First-principles data

Compound, Space group, System, Method, EA [eV]
NbAsO5, "P4/n, tetragonal", "(100) slab, slab thickness = 16.5 Å", HSE12+SOC, 4.7